DFT results

## hydroxylated (101) face of α-cristobalite SiO$_{2}$ with 4.9 OH nm⁻² present as single silanols, band of the umbrella of CH3 bonded to Si (mixed with the rock of CH3 bonded to N; 2 modes per cell) at the reacting site after the step O-H* + SiMe2(NMe2)2 → O-SiMe2(NMe2)* + HNMe2, 1.6 nm² cell
r²SCAN+rVV10 results
remark: not checked against measurements; the product may have lower forms
infrared intensity (per cell, field normal to the surface): 11 km/mol

## H-terminated Si(001)-(2×1), band of the wag of GeH2 bonded to two Si (mixed with the twist of GeH2 bonded to two Si; one mode per cell) at the reacting site before the step H* + H* → H2(g) (with both atoms from the first of two neighbouring top atoms that aren't dimerised (SiH-H and GeH-H); each site atom also has an outer H), 2.4 nm² cell
PBEsol results
remark: not checked against measurements
infrared intensity (per cell, field normal to the surface): 0.0 km/mol